Calculated properties

CsSrBiBr6 (P312, no. 149) was studied in HISS, where its calculated bandgap energy equals 4.80 eV.